{"formula": "gas-phase dissociative ionization e⁻ + TeHPh → TePh + H⁺ + 2 e⁻", "xc": "B2GP-PLYP-D3(BJ)//ωB97X-D3(BJ)", "remark": "not checked against measurements", "thermochemical threshold at 0 K [eV]": 16.14}
{"formula": "gas-phase electron–YCl₂Br collision process yielding the YClBr⁺ fragment ion, a neutral Cl atom and 2 free electrons", "xc": "B2GP-PLYP-D3(BJ)//ωB97X-D3(BJ)", "remark": "not checked against measurements", "thermochemical threshold at 0 K [eV]": 11.82}